Calculated properties

At the DFT-PBEsol level, Ir2PdSi2 in P4/mbm shows an E_form of -0.60 eV per atom.
At the hybrid DFT (HSE06) level, Li2TaO3 in C2/m (C2/m order) (remark: doubtful: it includes the strain energy of another functional's geometry) shows an E_form of -2.48 eV per atom.
According to MS-PBEl, SnMo3S2Te6 in P3m1 (remark: doubtful: it includes the strain energy of another functional's geometry) has an E_form of -0.26 eV per atom.
According to SevenNet-0 (machine-learned potential), V3Nb3Ge2Si in P-62m has an E_form of -0.47 eV per atom.